DFT results

Within transition-state theory on r2SCAN+rVV10, the reaction Ru(tmm)(CO)3 → Ru(tmm)(CO)2* + CO (Ru(tmm)(CO)3 = tricarbonyl(trimethylenemethane)ruthenium) on amorphous Si3N4 surface with 4.3 NH2 nm⁻² and 4.3 NH nm⁻² (1.16 nm² cell, gas at 10 Pa) (remark: this method missed its lab check on sticking probabilities; its edge-sharing tetrahedra may be unusually reactive; one patch of a glass that a learned potential made; the slab has a lower form) is found to have an Arrhenius activation energy of the reaction from the adsorbed state at 250 °C of 1.58 eV, a log10 of the pre-exponential factor for the reaction from the adsorbed state in s⁻¹ at 250 °C of 13.0, a decadic logarithm of the rate coefficient in s⁻¹ for reaction out of the adsorbed state at 250 °C of -2.2, a common logarithm of the rate coefficient for the reverse process (per second) at 250 °C of 5.2 and a base-10 logarithm of the reactive sticking coefficient, 250 °C of -13.8.